r2SCAN+rVV10//rev-vdW-DF2 predicts that the elementary step cyclo[CCCHCH(O)CHCH]* + O* -> cyclo[CCCHCCH(O)CH]* + OH* on the Ir(100) surface (remark: the same calculation in rev-vdW-DF2 missed its lab check) has an activation barrier from the separately adsorbed reactants of 1.45 eV.